According to BEEF-vdW, the (010) surface of HfCo6Zn5 (space group Cmmm) (12.2 Å film) has a near-Fermi-level density of states (DOS, window half-width ≈ 0.2 eV) of 1.155 states/eV per atom.

According to HSE06, the Sb_S defect (site 3 of 3) in Mg₂Pb₂S₃Se (space group Pm) (1 in every 12 substituted) has a calculated largest spacing between adjacent energy levels near the Fermi level of 1.006 eV and a calculated E_LUMO − E_HOMO of 0.000 eV.

At the r2SCAN level, a neutral H interstitial in Mg2OS (space group Pmmn) (32-atom cell) shows a maximum atomic displacement in the host lattice of 0.304 Å.

According to r2SCAN, a neutral V vacancy in VNi6Si (space group P4/mmm) (32-atom cell) has a near-Fermi-level density of states (DOS, window half-width ≈ 0.4 eV) of 0.761 states/eV per atom.

According to PBEsol, intermetallic Pd₄NiAl₅ (space group P4/mmm) has a lowest zone-center optical phonon frequency (negative if imaginary) of 67.33 cm-1.

At the rVV10 level, BaV2F12 (space group P1) shows a calculated Eg^dir of 2.937 eV.

According to EAM (force field), intermetallic Co₄Cu (space group P6̄m2) has a Voigt–Reuss–Hill shear modulus of 64.58 GPa, a polycrystalline Young's modulus (Hill) of 171.8 GPa, a single-crystal elastic constant C11 of 254.1 GPa, a single-crystal elastic constant C12 of 143.5 GPa, a single-crystal elastic constant C13 of 101.5 GPa and a single-crystal elastic constant C33 of 318.2 GPa.

According to PBEsol+DMFT, SmRh2 (space group Fd-3m) has a largest long-lived d-shell local moment in the paramagnetic state of 0.048 μB and a largest instantaneous d-shell magnetic moment of 1.246 μB.

At the r2SCAN level, the neutral V_W defect (next to 6 Mo and 2 Nb) in intermetallic NbW₆Mo₅ (space group Immm) (calculated in a cell of 24 atoms) shows a near-Fermi-level density of states (DOS, window half-width ≈ 0.4 eV) of 0.543 states/eV per atom.

At the PET-OMat-S (machine-learned potential) level, intermetallic Mo₂Cr₃Fe (space group R3̄m) shows a volume of 13 A^3/atom.

At the r2SCAN level, the (110) surface of strontium lanthanum selenide (SrLa₄Se₅) (space group I4/mmm) (6.0-Å-thick slab) shows a surface energy γ of 0.5 J/m^2.

At the WC level, a neutral H interstitial in PbP2O6 (space group P21/c) (72-atom cell) shows a calculated largest spacing between adjacent energy levels near the Fermi level of 3.987 eV and a calculated E_LUMO − E_HOMO of 0.299 eV.

According to r2SCAN, the W_V defect in intermetallic Ta₆VRu (space group I4/mmm) (1 in every 4 substituted) has a near-Fermi-level density of states (DOS, window half-width ≈ 0.4 eV) of 0.871 states/eV per atom.

At the HSEsol level, the Bi_Ge defect (next to 2 Ge and 2 Sn) in ordered Sn₀.₅Ge₀.₅ (space group Cm) (1 in every 18 substituted) shows a near-Fermi-level density of states (DOS, window half-width ≈ 0.4 eV) of 0.109 states/eV per atom.

At the r2SCAN level, vanadium incorporated on the Bi sublattice in eulytite (Bi₄Si₃O₁₂) (1 in every 8 substituted) shows a cell parameter a of 10.21 Å, an average of the 3 shortest interatomic distances from the doping site of 1.899 Å and a relative change in volume per atom of -2.782 %.

At the r2SCAN level, gallium aluminum phosphide (Ga₂AlP₃) (space group C2) shows a formation enthalpy of -0.6 eV/atom.